Calculated properties

formula; case; theory; remark; apsis of the collision at 1 eV [Å]; apsis of the collision at 3 eV [Å]; apsis of the collision at 10 eV [Å]; apsis of the collision at 30 eV [Å]; apsis of the collision at 100 eV [Å]; apsis of the collision at 300 eV [Å]
single gas-phase pair of neutral P and K atoms; lowest state found, impact parameter b = 0, vs. Ecm; scalar-relativistic r2SCAN; not checked against measurements; 2.097; 1.843; 1.500; 1.231; 0.957; 0.679